Within one-shot HSE06 on r²SCAN+rVV10 orbitals and geometries, a substrate-free Hf0.5Zr0.5O2 film with a thickness of 8 cation layers, cut parallel to the (011) plane of the polar Pca21 crystal (spontaneous polarization along c, Hf/Zr/Hf/Zr plane sequence, 4 H2O/37 Å² adsorbed on each face, 1 H⁺/37 Å² shifted from the + face to the − face) (remark: not checked against measurements; some molecules are loosely bound and turn easily; sensitive to the arrangement of H; the k-mesh can miss a band edge) is found to have an ionisation energy (polarization's positive face) of 7.78 eV, an ionisation energy (polarization's negative face) of 6.52 eV, an electron affinity (polarization's positive face) of 2.02 eV, an electron affinity (polarization's negative face) of 0.75 eV and a calculated band gap (counting any surface states) of 5.77 eV.
Within ωB97M-V/SMD//B3LYP-D4, the cleavage of the Ge–Si bond by aqueous OH⁻ in the GeHF2-SiH3 cluster model of SiGe (extra explicit waters: 3, etchant: 1 M, mechanism: associative) (remark: this method missed its lab check; no saddle was found, so a constrained structure stands in for it; in ωB97M-V/SMD it lies below a neighboring minimum, so is no barrier from that side) is found to have a Gibbs energy of the first transition state relative to the separated reactants (Ge-O forms, 25 °C) of 30.6 kJ/mol.
Within HSE06 on r²SCAN+rVV10 geometries, a free-standing HfO2 slab (parent phase: non-polar orthorhombic Pbcn, orientation: (101), cation layers: 5) (indexed with a = 4.9 Å, b = 5.7 Å, c = 5.2 Å, no adsorbates) (remark: not checked against measurements; the k-mesh can miss a band edge) is found to have an ionisation energy (mean of both faces) of 7.03 eV, an electron affinity (mean of both faces) of 1.89 eV and a calculated band gap (counting any surface states) of 5.14 eV.
Within scalar-relativistic r²SCAN, an isolated pair of neutral Se and Cs atoms (lowest electronic state found, positive if the Cs end is positive) is found to have a dipole moment (0.3 Å apart) of -0.43 D, a dipole moment (0.35 Å apart) of -1.26 D, a dipole moment (0.4 Å apart) of -1.01 D, a dipole moment (0.45 Å apart) of -2.03 D, a dipole moment (0.5 Å apart) of -0.18 D and a dipole moment (0.6 Å apart) of 0.25 D.
Within PBEsol on r²SCAN+rVV10 geometries, a free-standing (0001) film of 6 cation layers cut from layered hexagonal (P63/mmc) AlN (indexed with a = 3.3 Å, b = 3.3 Å, c = 4.1 Å, no adsorbates) (remark: not checked against measurements) is found to have a surface energy (mean of both faces) of 0.96 J/m², an energy relative to the bulk wurtzite (P63mc) phase of 369.8 meV per cation, an energy of the crystal that it was cut from relative to the bulk wurtzite (P63mc) phase of 183.6 meV per cation and a magnitude of the difference between its faces' vacuum levels of 0.00 eV.
The (750) surface of Ta in Im-3m (unreconstructed, vicinal to (110)) was studied in r²SCAN+rVV10 on rescaled PBEsol geometries (remark: not checked against measurements), where its work function equals 4.55 eV. In experiments on Ta (Im-3m), the work function is 4 eV.
Within r2SCAN, an O atom (bonded to 1 Ga and 2 Zn; 3.65 Å from the defect) at an O vacancy holding one H (charge +1; as H on metal; the missing O was bonded to 1 In and 2 Ga; nearest metals Ga at 1.8 Å, Ga at 1.8 Å, In at 2.2 Å, Zn at 3.4 Å and In at 3.4 Å) in low-density amorphous InGaZnO4 (5.53 g/cm³) (remark: such values missed their lab check; a learned potential made the glass) is found to have a quadrupole coupling C_Q of ¹⁷O of 4.58 MHz and a field-gradient asymmetry η of 0.65.
Within B3LYP-D4/C-PCM, the first transition state in the aqueous oxidation of the Si-Si bond of SiH(OH)-Si on an edge of a ten-atom cage cut from silicon and capped with H, as on a (100) face (a cluster model of silicon) by HO2⁻ (3 further explicit waters, etchant at 1 mol/L, multistep oxidation; at this point: Si-O forms) is found to have a Si-Si distance (bond to the leaving group) of 2.352 Å, a magnitude of the imaginary frequency of 130 cm-1, a Si-O distance (forming bond) of 2.399 Å and an angle between the forming bond and the bond to the leaving group of 78 degrees.
Within r²SCAN ΔSCF on r²SCAN+rVV10 geometries, a C atom (bonded to H and 2 C, and to 3 Ru of the surface; one of 2 alike) of intact adsorbed MgCp2 on bare Ru(0001) slab (adsorbate coverage of 0.99 per nm²) (remark: its lab check passed, but had no case like this; partly dissociated, with a bond stretched by over 18%) is found to have a core-level C 1s binding energy (from the Fermi level, calibrated to one measured line) of 284.93 eV.
Within r²SCAN on rescaled PBEsol geometries, a suspended (10-10)-oriented film, 0.64 nm in thickness, of cobalt in P63/mmc (6 atomic layers, Co termination top and bottom, bulk-truncated d12 = 0.71 Å) is found to have a largest atomic magnetic moment of 1.97 μB, a lowest atomic magnetic moment (negative if opposed to the largest) of 1.84 μB and a net sum of the atomic magnetic moments (per 6-atom cell) of 11.30 μB.
Within PBEsol + Boltzmann transport with a constant relaxation time, Cu2MgY2 in P4/mbm (crystal structure from r2SCAN) (remark: the same calculation in r2SCAN missed its lab check on Hall coefficients for a constant mean free path; the mean Hall coefficient's sign depends on the scattering that is assumed) is found to have an ordinary weak-field Hall coefficient at 295 K (negative if electron-like) (field along a) of 0.684 ×10⁻¹⁰ m³/C, an ordinary weak-field Hall coefficient at 295 K (negative if electron-like) (field along c) of 0.808 ×10⁻¹⁰ m³/C and an ordinary weak-field Hall coefficient at 295 K (negative if electron-like) (averaged over directions) of 0.725 ×10⁻¹⁰ m³/C.
the dissociation of adsorbed MoNCl4 into adsorbed MoNCl3 and Cl on Mo/N-terminated β-Mo2N(001) was studied in rev-vdW-DF2 (remark: this method missed its lab check), where its activation barrier from the adsorbed reactant equals 0.63 eV.